Computed values

1. ordered GaP0.4As0.4Sb0.2 in No. 8, V_Ga⁰ (next to 4 P), 30-atom simulation cell: PBEsol mean outward shift of the defect site's first shell of neighbours -0.123 Å, largest shift of a host atom 0.318 Å
2. ordered InP0.5As0.5 in No. 156, V_P⁰ (site 2 of 2), 32-atom simulation cell: PBE mean outward shift of the defect site's first shell of neighbours -0.131 Å, largest shift of a host atom 0.381 Å
3. AsFe2O6Sb in No. 160, V_Fe⁰ (6-fold site), 30-atom simulation cell: PBE mean outward shift of the defect site's first shell of neighbours 0.193 Å, largest shift of a host atom 0.333 Å
4. ordered HfS0.5Se1.5 in No. 156, V_Se⁰ (site 1 of 6), 36-atom simulation cell: PBE+D3(BJ) mean outward shift of the defect site's first shell of neighbours 0.334 Å, largest shift of a host atom 0.358 Å
5. ordered Sn0.25Ge0.5Si0.25O2 in No. 3, V_Ge⁰ (site 2 of 2), 24-atom simulation cell: r2SCAN mean outward shift of the defect site's first shell of neighbours 0.066 Å, largest shift of a host atom 0.230 Å
6. ordered Ga0.75Al0.25As in No. 38, As_Al⁰, 32-atom simulation cell: PBE mean outward shift of the defect site's first shell of neighbours 0.130 Å, largest shift of a host atom 0.141 Å
7. Co8NbTi2W in No. 25, V_Ti⁰ (next to 12 Co, 2 Nb and 2 Ti), 24-atom simulation cell: PBEsol mean outward shift of the defect site's first shell of neighbours -0.025 Å, largest shift of a host atom 0.278 Å
8. 1T-PtSe2 in No. 164, Pt_Se⁰, 27-atom simulation cell: PBEsol mean outward shift of the defect site's first shell of neighbours -0.058 Å, largest shift of a host atom 0.272 Å
9. B4NP3 in No. 25, V_P⁰ (site 2 of 2), 32-atom simulation cell: PBE mean outward shift of the defect site's first shell of neighbours 0.075 Å, largest shift of a host atom 0.222 Å
10. N2NbZr in No. 156, Zr_Nb⁰, 36-atom simulation cell: PBEsol mean outward shift of the defect site's first shell of neighbours 0.044 Å, largest shift of a host atom 0.046 Å
11. Ge3Si in R-3m, neutral Si vacancy, 72-atom cell: PBE mean outward shift of the defect site's first shell of neighbours -0.231 Å, largest shift of a host atom 0.389 Å
12. A15 Nb3Sn, V_Sn⁰, 32-atom simulation cell: PBE mean outward shift of the defect site's first shell of neighbours -0.038 Å, largest shift of a host atom 0.040 Å
13. ordered Sc0.5In0.5N in No. 166, V_Sc⁰, 28-atom simulation cell: r2SCAN mean outward shift of the defect site's first shell of neighbours 0.172 Å, largest shift of a host atom 0.173 Å
14. SiGe5N8 in Cc, neutral Si-on-Ge antisite (site 1 of 5), 28-atom cell: PBEsol mean outward shift of the defect site's first shell of neighbours -0.083 Å, largest shift of a host atom 0.106 Å
15. CGe2Si in No. 115, C_Si⁰, 32-atom simulation cell: r2SCAN mean outward shift of the defect site's first shell of neighbours -0.260 Å, largest shift of a host atom 0.264 Å
16. CNNb2 in No. 166, V_N⁰, 28-atom simulation cell: r2SCAN mean outward shift of the defect site's first shell of neighbours 0.020 Å, largest shift of a host atom 0.069 Å